{"compound": "a-Ga-Zn-O (cation ratio Ga:Zn = 5:1)", "system": "Ga atom (bonded to 5 O at 1.84 to 2.09 Å), defect-free, melt-quenched sample 8", "method": "LAK on r2SCAN geometries", "remark": "such values missed their lab check; a learned potential made the glass", "⁷¹Ga C_Q [MHz]": -15.4}
{"compound": "a-Ga-Zn-O (cation ratio Ga:Zn = 2:1)", "system": "Ga atom (bonded to 5 O; 3.19 Å from the defect) at interstitial H (charge -1; as H on metal; nearest metals Zn at 1.6 Å, Ga at 1.8 Å, Ga at 2.9 Å, Zn at 3.1 Å and Zn at 3.2 Å)", "method": "HSE06 on r2SCAN geometries", "remark": "such values missed their lab check; a learned potential made the glass; usually not the lowest form at this charge", "⁷¹Ga C_Q [MHz]": -15.5}
{"compound": "a-In-Ga-O (cation ratio In:Ga = 1:2)", "system": "Ga atom (bonded to 4 O; 2.34 Å from the defect) at interstitial H (charge +1; as a hydroxyl; nearest metals Ga at 2.3 Å, Ga at 2.5 Å, Ga at 2.6 Å, In at 2.8 Å and In at 2.9 Å)", "method": "HSE06 on r2SCAN geometries", "remark": "such values missed their lab check; a learned potential made the glass", "⁷¹Ga C_Q [MHz]": 27.8}
{"compound": "amorphous In-Ga-Zn oxide (In:Ga:Zn = 1:4:1)", "system": "Ga atom (bonded to 5 O at 1.86 to 2.03 Å), defect-free, quenched sample 3", "method": "r2SCAN with semicore states", "remark": "such values missed their lab check; a learned potential made the glass; the sign means little, as η is near 1", "⁷¹Ga C_Q [MHz]": -9.7}
{"compound": "amorphous In-Ga oxide (In:Ga = 1:5)", "system": "Ga atom (bonded to 4 O; 3.83 Å from the defect) at interstitial H (charge -1; as a hydroxyl; nearest metals Ga at 2.4 Å, In at 2.6 Å, Ga at 2.7 Å, Ga at 2.9 Å and Ga at 2.9 Å)", "method": "DFT (r2SCAN)", "remark": "such values missed their lab check; a learned potential made the glass; metals trap two of the electrons, and in HSE06 such forms are almost never as stable as charge +1", "⁷¹Ga C_Q [MHz]": 11.9, "EFG asymmetry parameter η": 0.17}
{"compound": "amorphous phase of In-Ga-Zn-O with 2:3:1 cation stoichiometry", "system": "Ga atom (neighbours O at 1.82, 1.82, 1.82 and 1.91 Å; nearest metal Zn at 3.04 Å; 2.25 Å from the defect) at an O vacancy (charge +2; the missing O was bonded to 2 In, 1 Ga and 1 Zn; nearest metals In at 2.1 Å, Ga at 2.2 Å, In at 2.3 Å, Zn at 2.6 Å and In at 3.2 Å)", "method": "HSE06 on r2SCAN geometries", "remark": "such values missed their lab check; a learned potential made the glass; the sign means little, as η is near 1", "⁷¹Ga C_Q [MHz]": 23.8, "EFG asymmetry parameter η": 0.97}
{"compound": "amorphous Ga2O3 (a-Ga2O3)", "system": "Ga atom (bonded to 5 O; 3.42 Å from the defect) at interstitial H (charge -1; as a hydroxyl; nearest metals Ga at 2.4 Å, Ga at 2.4 Å, Ga at 2.9 Å, Ga at 3.3 Å and Ga at 3.4 Å)", "method": "HSE06 on r2SCAN geometries", "remark": "such values missed their lab check; a learned potential made the glass; metals trap two of the electrons; includes a lasting rearrangement of the glass; the sign means little, as η is near 1", "⁷¹Ga C_Q [MHz]": 18.1}